compound	functional	remark	Ta-N bond length to the leaving ligand in the reactant [Å]	Wiberg-Mayer bond order to the leaving group (total)	reciprocal of the compliance constant of the bond that breaks [N/m]	q_Bader(LG), reactant (LG = leaving group) [e]	vertical bond dissociation energy, electronic energy only [kJ/mol]
gas-phase reaction TaF5(NHMe2) → TaF5 + HNMe2	PBE0-D3(BJ)	-	2.325	0.37	122	0.15	191
gas-phase reaction Ta(NMe2)4 → Ta(NMe2)3 + NMe2	PBE0-D3(BJ)	-	1.990	0.96	335	-0.57	415
gas-phase reaction TaO(NH2)3 → TaO(NH2)2 + NH2	PBE0-D3(BJ)	a structure keeps a stray imaginary mode	1.983	1.00	364	-0.56	457
the gas-phase reaction TaCl5(NH2Me) → TaCl5 + MeNH2	PBE0-D3(BJ)	-	2.328	0.38	115	0.13	174
gas-phase reaction Ta(NMe2) → Ta + NMe2	PBE0-D3(BJ)	-	1.917	1.31	423	-0.48	361
gas-phase reaction TaF4(NiPr2) → TaF4 + NiPr2	PBE0-D3(BJ)	-	1.914	1.18	438	-0.34	447